| Crystal | Space group | Method | Result | measured |
|---|---|---|---|---|
| Sr6PbFe4O10Br4Cl2 (001) | P-4m2 | r2SCAN+U | surface energy per unit area 0.06 J/m^2 | - |
| BaBi3O4SeI (001) | P4/nmm | r²SCAN | ionization energy 5.55 eV | - |
| ScMo2O6 | P21 | r2SCAN+U | ΔHf -2.53 eV per atom | - |
| M-Nb2O5 | - | r²SCAN | D_calc 4.44 g cm⁻³; energy relative to competing phases 16 meV atom⁻¹; cohesive energy 6.74 eV per atom | density 4.4 g/cm³ (M, X-ray density); Nb2O5 (phase not stated): cohesive energy 6.79 eV per atom |
| Bi3W4P3S8 | P3 | r2SCAN+rVV10 | cell volume per atom 23.0 Å^3/atom | - |
| GaAl3S6 | Pc | time-dependent r2SCAN | energy of the dominant peak in the electron energy-loss spectrum from time-dependent DFT 18.7 eV | - |
| Ga6GeAs4Se5 | Imm2 | r²SCAN | D_calc 5.14 g cm⁻³; energy relative to competing phases 22 meV atom⁻¹; cohesive energy 3.32 eV per atom | - |
| Ba3ScRuO6 | R-3c | r²SCAN | D_calc 6.38 g cm⁻³; energy relative to competing phases 28 meV atom⁻¹; cohesive energy 5.79 eV per atom | - |